harmonic transition-state theory on optB88-vdW//rev-vdW-DF2 run on the reaction RuCl2(CO)2* → RuCl(CO)2* + Cl* on Ru(0001) (remark: the same calculation in rev-vdW-DF2 missed its lab check on barriers) finished: base-10 logarithm of the forward reaction rate constant in s⁻¹ at 200 °C = 11.4, base-10 logarithm of the forward reaction rate constant in s⁻¹ at 300 °C = 11.6, base-10 logarithm of the forward reaction rate constant in s⁻¹ at 400 °C = 11.8, log10 of the reverse rate constant in s⁻¹ at 300 °C, per site at unit coverages = 11.7
harmonic transition-state theory on optB88-vdW//rev-vdW-DF2 run on SiHCl3(ads) → SiCl3(ads) + H(ads) on the Mo(321) surface (remark: the same calculation in rev-vdW-DF2 missed its lab check on barriers; the path may rise further; it probably has a faster way to split; only an estimate, as no saddle converged; further bonds break past the saddle) finished: base-10 logarithm of the forward reaction rate constant in s⁻¹ at 200 °C = 10.5, base-10 logarithm of the forward reaction rate constant in s⁻¹ at 300 °C = 10.7, base-10 logarithm of the forward reaction rate constant in s⁻¹ at 400 °C = 10.9, log10 of the reverse rate constant in s⁻¹ at 300 °C, per site at unit coverages = -0.8, log10 of the fraction of gas-phase collisions with the surface that lead to reaction at 300 °C = 0.0